Computed values

1. hydroxylated α-Al2O3(1-102), with 4.1 terminal OH and 4.1 bridging OH per nm², surface Al atom (bonded to 5 O, and to Br of the adsorbate; 1.6 Å below the adsorbate-free surface's top heavy atom) beside reacted HBr (split into Br (on Al) and H (on O)), coverage 0.82 per nm²: r2SCAN on r2SCAN+rVV10 geometries (remark: other products may be lower) Bader charge on Al in the ground state 2.49 e, final-state Bader charge of Al, including the core-hole charge 2.82 e